DFT results

1. CuBa2O3 [Immm], (100) slab, 9.4 Å film: r2SCAN+rVV10 work function 2.85 eV
2. Ni4ZnAl [C2/m], (100) surface, 7.6 Å film: r2SCAN meta-GGA work function 4.64 eV
3. Y5GeTe4 [I4/m], (001) slab, 9.0 Å film: HSEsol work function 2.96 eV
4. InPt4 [I4/m], (100) slab, 12.5 Å film: r2SCAN meta-GGA work function 5.04 eV
5. AgCaSr [C2/m], (110) slab, 12.1 Å film: r2SCAN meta-GGA work function 2.50 eV
6. CuNiLaSi2, (100) thin film, about 8 Å thick (on the ordered crystal's own axes), with Au for the outermost Cu: SOGGA work function 3.95 eV
7. Zr2Hf3S2Se8, substitutional P impurity at the Se site (site 4 of 8) in a sheet, 6.25% P: DFT (PBEsol) work function 5.78 eV
8. Mg3ZrPt2 [Pmc21], (110) surface, 3.7 Å film: DFT (PBEsol) work function 3.89 eV